Simulation summary

Ag3 S3 Sb1 [P2_1/c, monoclinic]
functional: r²SCAN+rVV10
net magnetic moment: 0.0 μB per atom

Be4 Ge3 Hf3 Lu1 Si1 [P-6m2, hexagonal]
functional: r²SCAN
net magnetic moment: 0.0 μB per atom

Ga1 K3 O3 [P6_3/m, hexagonal]
functional: HSE06
net magnetic moment: 0.0 μB per atom

Ag5 Cr1 Ga5 Mn4 Te15 [Cm, monoclinic]
functional: HSE06
net magnetic moment: 0.1 μB per atom

La2 O11 Ti4 [P2_1, monoclinic]
functional: r²SCAN
net magnetic moment: 0.0 μB per atom

KCuAlO3 [Pmma]
functional: r²SCAN+U
net magnetic moment: 0.0 μB per atom

Ca1 Cd1 O2 [P4/mmm, tetragonal]
functional: r²SCAN
net magnetic moment: 0.0 μB per atom

Cu2 Ge1 O3 [Pnma, orthorhombic]
functional: r²SCAN
net magnetic moment: 0.0 μB per atom

Fe1 Mn3 Ni6 [P4/mmm, tetragonal]
functional: r²SCAN
remark: the magnetic order is undecided
net magnetic moment: 1.9 μB per atom

B8 Ir6 Ta7 [P6/m, hexagonal]
functional: r²SCAN
net magnetic moment: 0.0 μB per atom

Ge1 S2 [P-4m2, tetragonal]
functional: r²SCAN
net magnetic moment: 0.0 μB per atom

BaPt [Fm-3m]
functional: r²SCANh
net magnetic moment: 0.0 μB per atom

In2Nb4O11 [R-3c]
functional: r²SCAN
net magnetic moment: 0.0 μB per atom

LiSnBi3 [R3m]
functional: r²SCAN
net magnetic moment: 0.0 μB per atom

Al2 As4 Mg1 Si1 [Cmcm, orthorhombic]
functional: r²SCAN
net magnetic moment: 0.0 μB per atom

CaB6O4N4 [Pbcn]
functional: HSE06
net magnetic moment: 0.0 μB per atom

In1 La5 S4 [I4/m, tetragonal]
functional: PBEsol
net magnetic moment: 0.0 μB per atom

Cu1 Nb2 Ti1 [P4/nmm, tetragonal]
functional: r²SCAN
net magnetic moment: 0.0 μB per atom

LiZnGaAs2 [Fdd2]
functional: r²SCAN
net magnetic moment: 0.0 μB per atom

H2 Ni1 Pt3 [R-3m, rhombohedral]
functional: r²SCAN
remark: the magnetic order is undecided
net magnetic moment: 0.1 μB per atom

Na2ZnSn4Ge [I-42d]
functional: r²SCAN
net magnetic moment: 0.0 μB per atom

Cs3Sc(PO4)2 [P-3m1]
functional: r²SCAN
net magnetic moment: 0.0 μB per atom

B1 K3 O13 V4 [P3, trigonal]
functional: HSEsol
net magnetic moment: 0.0 μB per atom

Ag1 Mg3 [Pm-3m, cubic]
functional: PBEsol
net magnetic moment: 0.0 μB per atom

Al2 Be3 Cu1 [P6_3/mmc, hexagonal]
functional: r²SCAN
net magnetic moment: 0.0 μB per atom

O12 Pb1 Re2 W2 [Fmmm, orthorhombic]
functional: r²SCAN
net magnetic moment: 0.0 μB per atom

Al1 O1 Sc3 [Pm-3m, cubic]
functional: r²SCAN
net magnetic moment: 0.0 μB per atom

C12 N4 Si15 [I-43m, cubic]
functional: r²SCAN
net magnetic moment: 0.0 μB per atom

Ge2 Nb1 [I4/mmm, tetragonal]
functional: r²SCAN
net magnetic moment: 0.0 μB per atom

Ag2 Si1 Te4 Zn1 [I-42m, tetragonal]
functional: revTPSS
net magnetic moment: 0.0 μB per atom

GaGeSiP [Pmn21]
functional: r²SCAN+rVV10
net magnetic moment: 0.0 μB per atom

Rh3 Sb4 Ta3 [I-43d, cubic]
functional: r²SCAN
net magnetic moment: 0.0 μB per atom